Hf2TiNbN4 (space group R3m), (11-20) surface, 7.8 Å film by DFT (PBEsol) => surface energy 2.82 J/m²
magnesium nickel silicide (MgNiSi) (space group P4/nmm), neutral Si-on-Mg antisite, relative to the pure elements, supercell of 48 atoms by DFT (r2SCAN) (remark: doubtful) => formation energy 1.06 eV
intermetallic ScNiSn (space group Pnma) by DFT (PBEsol) => formation energy -0.69 eV per atom
Ge7Si5 (space group Pm), neutral Ge-on-Si antisite (site 1 of 5), supercell of 24 atoms, under germanium-rich conditions by MS2 (remark: doubtful: it includes the strain energy of another functional's geometry) => formation energy 0.01 eV
magnesium zinc telluride (Mg2ZnTe3) (space group Cc), (0 1 0) surface, 13.4 Å thick layer by DFT (PBEsol) => theoretical smallest direct gap 2.135 eV
ScNb2B6 (space group P-31m), neutral B vacancy, 54-atom cell, from the pure elements by DFT (PBEsol) => formation energy 1.92 eV
Mg3Zr2Ga3 (space group Pmmm), Li substituting for Mg (site 1 of 3), 1 in 12 by MACE-MPA-0 (machine-learned potential) => substitution energy 0.09 eV
intermetallic Pt2Au2Cu3 (space group P-1), Zn atom occupying an Au lattice site, 1 of 8 replaced by hybrid DFT (HSE06) => density of states within about 0.4 eV of the Fermi level 0.277 states/eV per atom
Zr2Cu2GeSiP2 (space group P-4m2), Na atom occupying a Zr lattice site, 1 of 8 replaced by hybrid DFT (HSE06) => density of states within about 0.4 eV of the Fermi level 0.182 states/eV per atom
strontium lanthanum tin oxide (SrLa2SnO6) (space group P2_1/c), (0 0 1) surface, 12.0 Å thick layer by r2SCAN+D3(BJ) => surface energy 1.02 J/m²
intermetallic V4Mo5(1 0 0) surface (space group I4/mmm), 9.1 Å thick layer by SCAN+rVV10 => theoretical band gap 0.00 eV
CoNi3Ge2Si2 (space group Amm2), neutral H interstitial, 32-atom cell by hybrid DFT (HSE06) => density of states within about 0.4 eV of the Fermi level 0.133 states/eV per atom